Simulation summary

Calculations on the transition state of the gas-phase protolysis WO(CH3O)F3 + CH3OH → WO(CH3O)2F2 + HF (singlet path) with ωB97X-D3(BJ) yield a W-F distance (breaking bond) of 2.27 Å, a MBO of the breaking W–F bond of 0.35, a H-O distance (breaking bond) of 1.22 Å, a MBO of the breaking H–O bond of 0.46, a W-O distance (forming bond) of 2.03 Å and a forming-bond W-O Mayer BO of 0.70.
With r2SCAN+rVV10, we obtain for the reaction Zn-O + HF → Zn-F + H-O of one molecule with one Zn-O bond in ZnSnO3 with an amorphous structure (at one 2 Å bond picked for a low transition state and for a low product, with the attacked Zn bonded to 4 O, and the leaving O to 1 Zn and 2 Sn at angles of 102° and 117° to the bond) (remark: a learned potential made the glass; other bonds change too; the molecule falls apart with no barrier; the attacked bond doesn't fully break; includes a lasting rearrangement of the glass) a ΔZPE of reaction (vs. free molecule + bare glass) of 0.12 eV.
With DFT-r2SCAN, we obtain for V_Si near the interface of HfO2 over SiO2 on Si0.5Ge0.5(001) biaxially strained to Si (distance into Si0.5Ge0.5 from interface 1 of 7.4 Å, interface 1 being the upper (001) face of Si0.5Ge0.5 against SiO2, neighbours 4 Si) (remark: one site in one model; one charge is only metastable; a nearby site is lower; a lower state of another sort isn't counted; not converged with the cell's size; the same calculation in HSE06 missed its lab check) a defect transition level (0/-1) above E_V of Si0.5Ge0.5 of -0.06 eV.
Calculations on an O atom (bonded to 2 In and 1 Ga; to 3 In and 1 Ga without the defect; 1.81 Å from the defect) at interstitial H (charge -1; as a hydroxyl; nearest metals In at 2.4 Å, In at 2.5 Å, In at 2.5 Å, In at 2.9 Å and Ga at 3.2 Å) in amorphous In-Ga oxide (In:Ga = 2:1) with DFT-r2SCAN (remark: not checked against measurements; a learned potential made the glass; it may ionize in a larger cell; metals trap two of the electrons, and in HSE06 such forms are almost never as stable as charge +1; includes a lasting rearrangement of the glass; without the cell's charged background, about 0.2 eV higher per unit of positive charge; with the core hole its sign may differ) yield an O 1s binding energy shift in the initial-state approximation, relative to the O mean in the pristine film of -0.09 eV and an O 1s binding energy shift in the initial-state approximation, relative to the same atom without the defect of -0.39 eV.
Calculations on a Zn atom (neighbours O at 1.98, 1.99, 2.07 and 2.30 Å; H at 1.65 Å; nearest metal Zn at 2.61 Å; 1.65 Å from the defect) at interstitial H (charge -1; as H on metal; nearest metals Zn at 1.7 Å, Zn at 1.7 Å, Ga at 2.9 Å, Zn at 3.1 Å and Ga at 3.4 Å) in In-Ga-Zn oxide (amorphous, 1:3:6 metal atomic ratio) with HSE06 ΔSCF on r2SCAN geometries (remark: not checked against measurements; a learned potential made the glass; usually not the lowest form at this charge; without the cell's charged background, about 0.2 eV higher per unit of positive charge) yield a Zn 2p core-level shift (CLS) from the mean Zn binding energy in the pristine film of -0.24 eV.
Calculations on a free film of body-centred tetragonal (P42/mnm) ZnO (bare, simple bulk/surface-energy estimate with no other terms) with PBEsol on r2SCAN+rVV10 geometries (remark: the same calculation in r2SCAN+rVV10 missed its lab check; rough under about 2 nm) yield a thickness below which it is more stable than the wurtzite (P63mc) phase (at that phase's density) of 1.5 nm.
Calculations on a shorted capacitor of wurtzite Al0.67Sc0.33N (0001) on Mo(110) and under Ru(0001) (8 cation planes thick, ordered alloy with zigzag chains of the rarer cation, bcc Mo and hcp Ru strained to fit the film, abrupt single-domain model, at the bottom electrode) with LDA on r2SCAN+rVV10 geometries (remark: the same calculation in r2SCAN+rVV10 missed its lab check; includes any change in the interface's bonding) yield a switching-induced shift of the electron injection barrier (P away from minus toward the electrode) of -0.24 eV.
Calculations on the band of the N-H stretch of weakly hydrogen-bonded NH bonded to two Si (3 modes per cell) at the reacting site before the step N-H* + HfBr4 → N-HfBr3* + HBr on β-Si3N4(0001) covered with NH2 (6.0 nm⁻²) and NH (6.0 nm⁻²) (1.5 nm² supercell) with rev-vdW-DF2 (remark: not checked against measurements) yield an integrated IR absorption intensity per cell, polarised along the surface normal of 38 km/mol.
Calculations on a vacancy of Hf next to interstitial H in HfSiO4 [I41/amd] (charge -1, atom: Hf with 7 O at 1.97 to 2.22 Å, 3.6 Å from the defect) with r2SCAN ΔSCF (remark: such values missed their lab check, which had only other elements; the frozen core may make Hf's shifts 10 to 20% too large) yield a Hf 4f binding energy shift with respect to the pristine bulk of -0.49 eV, an initial-state term of ΔE_B(Hf 4f) (defective minus perfect crystal) of -0.55 eV and a final-state relaxation contribution to the Hf 4f BE shift from the perfect-lattice value of 0.06 eV.
Calculations on a Cr-for-Sn substitution in rutile SnO2 (defect conc. 1E20/cm³, zero charge, 2 unpaired e⁻, directional avg.) with r2SCAN + T-matrix and Boltzmann transport (remark: this method missed its lab check; leaves out scattering by the defect's spin or reorientation) yield a LTC at 300 K with a 20 nm boundary MFP of 10.6 W/(m·K), a LTC at 300 K with a 100 nm boundary MFP of 19.7 W/(m·K) and a LTC at 300 K with a 1000 nm boundary MFP of 30.9 W/(m·K).
Calculations on polar orthorhombic (Pca21) Hf0.5Zr0.5O2 with Sr on 3.12% of the cation sites and compensating vacancies on 1.56% of the O sites (clamped to the polar phase's (111) plane at -3% biaxial strain, in its own lowest orientation, one quasi-random Zr16Hf15SrO63 cell) with r2SCAN+rVV10 yield an effective coordination of Sr atoms of 6.3, a mean interatomic distance from Sr to its bonded neighbors of 2.417 Å, an effective coordination of Hf atoms of 6.6, a mean interatomic distance from Hf to its bonded neighbors of 2.106 Å, an effective coordination of Zr atoms of 6.7 and a mean interatomic distance from Zr to its bonded neighbors of 2.122 Å.
Calculations on intact adsorbed CF3COOH on hydroxylated monoclinic ZrO2(-111), with 4.5 bridging OH per nm² (coverage 0.75 per nm²) with r2SCAN on r2SCAN+rVV10 geometries (remark: at best metastable, as a reacted form is lower; a bond of the surface opens) yield a change in the vacuum energy level from the adsorbate-free to the adsorbate-covered surface of 0.44 eV.
With DFT-HSE06, we obtain for a Hf atom (bonded to 5 O at 1.93 to 2.18 Å; 0.7 Å into the amorphous HfO2 from the SiO2/HfO2 interface nearest the channel's upper face) in a stack of La-doped HfO2/SiO2 on Si(001) (remark: one small model of the interface) a ground-state IAO charge of Hf of 1.63 e.
Calculations on an ordered monolayer of the alkyne C20H38 (R-C≡CH → RCC* + ½ H2, R = octadecyl) on pristine Ag(111) (areal density 3.97 nm⁻², 2-molecule supercell) with r2SCAN+rVV10 on rev-vdW-DF2 geometries (remark: this kind of calculation missed its lab check; such changes were mostly too negative) yield a coating-induced work function change of -1.35 eV.
With LAK ΔSCF on r2SCAN geometries, we obtain for an O atom (neighbours In at 2.16 Å (which has 5 O), In at 2.18 Å (5 O), Zn at 2.22 Å (5 O), In at 2.29 Å (6 O); 2.15 Å from the defect) at an O vacancy (charge +2; the missing O was bonded to 2 In and 1 Zn; nearest metals Zn at 1.7 Å, In at 2.5 Å, In at 2.6 Å, In at 3.4 Å and In at 3.5 Å) in amorphous In-Ga-Zn oxide (In:Ga:Zn = 10:1:1) (remark: not checked against measurements; a learned potential made the glass; without the cell's charged background, about 0.2 eV higher per unit of positive charge) an O 1s core-level shift (CLS) from the mean O binding energy in the pristine film of 0.47 eV.
With HISS, we obtain for interstitial Ga in zinc-blende GaP [F-43m] (net spin 0 μB at charge +1 and 1 μB at charge 0) (remark: one charge is never the lowest (negative U); such values missed their lab check) a vertical electron photoionization energy of the defect in charge state 0 of 1.29 eV and a vertical emission energy for recombination of a valence band hole with the defect in charge state 0 of 1.25 eV.